{"compound": "Al3Pt2", "space_group": "P-3m1", "system": "freestanding 3.11-nm-thick (0001)-oriented thin film, atomic layers: 30, termination: Al on Pt (both surfaces), as-cut outer layer spacing: 0.97 Å", "method": "DFT (r2SCAN)", "g(E_F), electronic density of states per atom at the Fermi level [states/(eV atom)]": 0.179}
{"compound": "Al3Os2", "space_group": "I4/mmm", "system": "freestanding NW (wire axis ∥ [110], D = 0.63 nm), Al6Os4 per period, 10 atoms in total", "method": "DFT (r2SCAN)", "remark": "magnetic here, unlike the bulk, perhaps spuriously; functionals differ widely on its moments; another spin state competes", "g(E_F), electronic density of states per atom at the Fermi level [states/(eV atom)]": 0.403}
{"compound": "Si2Ti", "space_group": "Fddd", "system": "randomly distributed W_Ti substitutional defects, Ti-site fraction 9%, overall site fraction 2.9/100", "method": "DFT (PBEsol)", "g(E_F), electronic density of states per atom at the Fermi level [states/(eV atom)]": 0.30}
{"compound": "Mo3Si", "space_group": "Pm-3n", "system": "freestanding 0.74-nm-thick (111)-oriented thin film, 11 atomic planes thick, silicon outermost on each side", "method": "PBEsol + non-self-consistent spin-orbit coupling on rescaled r2SCAN geometries", "g(E_F), electronic density of states per atom at the Fermi level [states/(eV atom)]": 0.820}